{"formula": "gas-phase ion-pair formation e⁻ + Zn(NEt2) → Zn⁺ + NEt2⁻ + e⁻", "xc": "PBE0-D3(BJ)//ωB97X-D3(BJ)", "remark": "not checked against measurements", "thermodynamic threshold energy at 0 K [eV]": 9.14}
{"formula": "gas-phase DEA reaction FeOCl₂ + e⁻ → FeOCl⁻ + Cl", "xc": "ωB97M-V//ωB97X-D3(BJ)", "remark": "not checked against measurements; unsure, as CCSD(T) disagrees", "thermodynamic threshold energy at 0 K [eV]": -0.56}
{"formula": "gas-phase dissociative ionization e⁻ + Ti(SiMe3)Cl3 → Ti(SiMe3)Cl2 + Cl⁺ + 2 e⁻", "xc": "B2GP-PLYP-D3(BJ)//ωB97X-D3(BJ)", "remark": "not checked against measurements", "thermodynamic threshold energy at 0 K [eV]": 17.53}
{"formula": "gas-phase dissociative ionization e⁻ + AlMe2(OSiH3) → AlMe2 + SiH3O⁺ (rearranged) + 2 e⁻", "xc": "PBE0-D3(BJ)//ωB97X-D3(BJ)", "remark": "not checked against measurements", "thermodynamic threshold energy at 0 K [eV]": 11.91}